Simulation summary

Rb3Zn2NiF9 (space group P-3m1) was studied in r2SCAN+U shifted to the HSE06 gap, where its direct absorption onset at α = 1 μm⁻¹ equals 6.60 eV, its theoretical optical absorption onset relative to E$_g$ equals 0.28 eV, its direct absorption onset at α = 10 μm⁻¹ equals 7.24 eV, its direct-transition absorption coefficient α(589 nm) equals 0.00 per μm and its maximum theoretical PV efficiency for a 0.5-micrometer-thick absorber (direct absorption only) equals 0.0 %.

ZrCoIn (space group P-62m) was studied in DFT (r2SCAN), where its average Zr Bader charge equals 1.40 e, its average Co Bader charge equals -1.06 e and its average In Bader charge equals -0.34 e.

Within DFT (r2SCAN), Ag$_3$PdSc$_{10}$ (space group P6$_3$/mmc, No. 194) is found to have an E$_{form}$ of -0.29 eV atom⁻¹.

Ga$_2$RbCsH$_8$ (space group R$\bar{3}$m, No. 166) was studied in DFT (r2SCAN), where its magnitude of e²qQ/h at the Rb site equals 7.55 MHz, its position of the highest-frequency peak in the rubidium NQR spectrum equals 3.78 MHz, its zz component of the Ga electric-field-gradient tensor in its principal axis system equals 1.28 ×10²¹ V/m², its asymmetry parameter of the electric field gradient at Ga equals 0.00, its magnitude of e²qQ/h at the Ga site equals 5.28 MHz and its position of the highest-frequency peak in the gallium NQR spectrum equals 2.64 MHz.

Within r2SCAN+rVV10, C$_{14}$H$_{10}$CoN$_6$O$_4$ (space group Cc, No. 9) is found to have a band-gap shift per unit pressure of -34.9 meV/GPa, a theoretical hydrostatic deformation potential of the gap (dE_g/dlnV) of 0.70 eV, a theoretical a$_V$ (lowest direct gap) of 0.62 eV, a relative change in magnetic moment per unit volumetric strain, (dM/M)/(dV/V) of -0.01 and a K of 20.2 GPa.

Within hybrid DFT (HSE06), AmRbS$_2$ (space group R$\bar{3}$m, No. 166) is found to have a theoretical energy band gap of 1.42 eV.

Within DFT (r2SCAN), CrCa$_3$N$_3$ (space group Cmcm, No. 63) is found to have a density-of-states mass of conduction electrons of 1.0 mₑ, an effective density of states in the conduction band at 300 K of 2.7e+19 cm⁻³, a splitting between the lowest CB and the next like-spin CB of 0.64 eV, a m$_h$ of 5.1 mₑ, a hole DOS effective mass of 7.4 mₑ and an effective density of states in the valence band at 300 K of 5.1e+20 cm⁻³.

Rb2LiErCl6 (space group Fm-3m) was studied in r2SCAN+rVV10, where its avg. Bader vol. (Rb) equals 28.4 Å3, its avg. Bader vol. (Li) equals 3.5 Å3, its avg. Bader vol. (Er) equals 13.7 Å3 and its avg. Bader vol. (Cl) equals 31.8 Å3.

Within DFT (r2SCAN), Al$_4$Mg$_8$Ca (space group I4/mmm, No. 139) is found to have a Ca 3d projected DOS at the Fermi level (states/eV per Ca atom) of 0.48 and an Al 3p projected DOS at the Fermi level (states/eV per Al atom) of 0.40.

PuIn$_3$Sc$_2$Te$_6$ (space group C2/m, No. 12) was studied in r2SCAN+rVV10, where its density-of-states mass of conduction electrons equals 5.7 mₑ, its effective density of states in the conduction band at 300 K equals 3.4e+20 cm⁻³, its splitting between the lowest CB and the next like-spin CB equals 0.00 eV, its m$_h$ equals 1.1 mₑ, its hole DOS effective mass equals 2.0 mₑ and its effective density of states in the valence band at 300 K equals 7.2e+19 cm⁻³.

Within DFT (r2SCAN), La2AcGaN4 (space group Cmcm) is found to have a Ga–N nearest-neighbor distance of 1.92 Å, a La–N nearest-neighbor distance of 2.48 Å and an Ac–N nearest-neighbor distance of 2.80 Å.

Within DFT (r2SCAN), Ta6PtSb (space group Pm-3) is found to have an average Ta Bader charge of 0.54 e, an average Pt Bader charge of -2.04 e and an average Sb Bader charge of -1.17 e.

Ag$_2$Cu$_9$Ca (space group R$\bar{3}$m, No. 166) was studied in DFT (r2SCAN), where its interband contribution to ε$_2$ at 3 eV equals 8.7 and its interband contribution to ε$_2$ at 5 eV equals 3.5.

CrPuS3 (space group Pnma) was studied in hybrid DFT (HSE06), where its theoretical energy band gap equals 0.79 eV.

InLa$_3$Te$_2$ (space group Immm, No. 71) was studied in r2SCAN+rVV10, where its worst-axis ρ$_{0λ}$ equals 72.5 ×10⁻¹⁶ Ω m².

DyAsS (space group Pnma, No. 62) was studied in DFT (r2SCAN), where its Dy 5d PDOS per atom integrated over occupied states equals 2.0, its As 4s PDOS per atom integrated over occupied states equals 1.7, its As 4s-band center vs. E$_F$ (occupied states) equals -10.96 eV, its As 4p PDOS per atom integrated over occupied states equals 3.4, its S 3p PDOS per atom integrated over occupied states equals 4.7 and its S 3p-band center vs. E$_F$ (occupied states) equals -3.34 eV.